Calculated properties

Formula & Case & Method & Result \\
\hline
reaction Ti(N(CH3)2)4(g) + Si2H6(g) → Ti(N(CH3)2)3(SiH3)(g) + SiH3N(CH3)2(g) & - & ωB97X-D3(BJ) & length of the first reactant's titanium–nitrogen bond undergoing reaction 1.90 angstrom; Mayer bond index for the Ti-N bond that reacts in the first reactant 0.96; Ti Hirshfeld charge (first reactant) 0.51 e; d(Si–Si) of the reacting bond in the second reactant 2.33 angstrom; Mayer bond order of the reacting Si–Si bond in the second reactant 0.95; Si Hirshfeld charge (reaction site, second reactant) 0.2 e \\
second transition state in the aqueous cleavage of the Ti-N bond of Ti(OH)3-NHTi(OH)3 (a cluster model of the oxidised surface of a nitride of Ti) by NH2OH (by its O) & 3 further explicit waters, etchant at 1 mol/L, a path on which the metal first binds the new group; at this point: H transfer & B3LYP-D4/C-PCM & length of the Ti–N bond to the leaving group 2.159 angstrom; imaginary-mode frequency ν_i (magnitude) 661 cm-1 \\
protonolysis reaction TiCl4(g) + N2H4(g) → Ti(NH2NH)Cl3(g) + HCl(g) & - & ωB97X-D3(BJ) & Ti–N internuclear separation for the new bond in the first-listed product 1.83 angstrom; Mayer bond order (MBO) of the newly formed Ti–N bond in the first product 1.48; Hirshfeld stockholder charge on the first product's titanium atom 0.42 e; H-Cl distance (new bond, second product) 1.28 angstrom; second-product Mayer bond order for the newly created H–Cl bond 0.99 \\
intermediate in the aqueous cleavage of the Ti-N bond of Ti(OH)3-NHTi(OH)3 (a cluster model of the oxidised surface of a nitride of Ti) by F⁻ & 3 further explicit waters, etchant at 1 mol/L, a path on which the metal first binds the new group; at this point: with the bond whole and a new group other than water on the metal & B3LYP-D4/C-PCM & length of the Ti–N bond to the leaving group 2.145 angstrom; interatomic distance between Ti and F in the new bond 1.913 angstrom; ∠(new bond, bond to LG) 140 degrees \\
gaseous Ti(NMe2)4 & - & PBE0-D3(BJ) & d(Ti-N), centre to ligand 1.903 angstrom; IAO charge on the central Ti 1.33 e; Bader charge of the central Ti atom 2.12 e \\
gas-phase ligand exchange via proton transfer TiCl4 + (CH3)2NNH2 → Ti(CH3N(CH3)NH)Cl3 + HCl & - & ωB97X-D3(BJ) & Ti–N internuclear separation for the new bond in the first-listed product 1.83 angstrom; Mayer bond order (MBO) of the newly formed Ti–N bond in the first product 1.42; Hirshfeld stockholder charge on the first product's titanium atom 0.41 e; H-Cl distance (new bond, second product) 1.28 angstrom; second-product Mayer bond order for the newly created H–Cl bond 0.99 \\
intermediate of the gas-phase ligand exchange Ti(N(CH3)2)4 + AlH3 → TiH(N(CH3)2)3 + AlH2(N(CH3)2) & singlet, with both the old and the new bonds & ωB97X-D3(BJ) & interatomic distance R(Ti-N) for the bond cleaved during the reaction 2.12 angstrom; Ti-N MBO (bond broken on reaction) 0.54; interatomic distance R(Al-H) for the bond cleaved during the reaction 1.65 angstrom; Al-H MBO (bond broken on reaction) 0.64; d(Ti–H) for the bond formed by the reaction 2.06 angstrom; Ti–H Mayer BO (bond made in the reaction) 0.29 \\
transition state in the aqueous cleavage of the Ti-N bond of Ti(NH2)3-NHTi(NH2)3 (a cluster model of a nitrogen-rich nitride of Ti) by HCl & 3 further explicit waters, etchant at 1 mol/L, its parts already together, direct path with no adduct; at this point: Ti-Cl forms and Ti-N breaks & B3LYP-D4/C-PCM & length of the Ti–N bond to the leaving group 3.258 angstrom; imaginary-mode frequency ν_i (magnitude) 74 cm-1 \\
the first intermediate in the aqueous cleavage of the Ti-N bond of Ti(OH)3-NHTi(OH)3 (a cluster model of the oxidised surface of a nitride of Ti) by oxalic acid & 3 further explicit waters, etchant at 1 mol/L, a path on which the metal first binds the new group; at this point: with the bond whole and a new group other than water on the metal & B3LYP-D4/C-PCM & length of the Ti–N bond to the leaving group 2.169 angstrom \\
the product complex of the gas-phase ligand exchange Ti(N(CH3)2)4 + Si2H6 → TiH(N(CH3)2)3 + CH3N(CH3)SiH2SiH3 & singlet & ωB97X-D3(BJ) & interatomic distance R(Ti-N) for the bond cleaved during the reaction 2.21 angstrom; Ti-N MBO (bond broken on reaction) 0.36; interatomic distance R(Si-H) for the bond cleaved during the reaction 1.86 angstrom; Si-H MBO (bond broken on reaction) 0.29; d(Ti–H) for the bond formed by the reaction 1.80 angstrom; Ti–H Mayer BO (bond made in the reaction) 0.54 \\